First-principles data

We ran GGA-PBEsol on arsenic in an interstitial position in zinc-blende gallium(III) phosphide (defect charge of -1) (remark: from a small supercell, whose images affect the defect strongly) and found that its distance from As to P (the nearest P) is 2.31 Å, its stretching force constant between As and P (the nearest P) is 8.7 eV/Å², its distance from As to Ga (the nearest Ga) is 2.34 Å, its stretching force constant between As and Ga (the nearest Ga) is 9.3 eV/Å², its distance from As to Ga (the 2nd nearest Ga) is 2.40 Å and its stretching force constant between As and Ga (the 2nd nearest Ga) is 7.4 eV/Å².